We ran OFR2 on Pb_Ti (site 4 of 4) in HfTi4NbN6 [Pm, #6] (1 out of 8) (remark: doubtful: it includes the strain energy of another functional's geometry) and found that its substitution energy is 7.9 eV.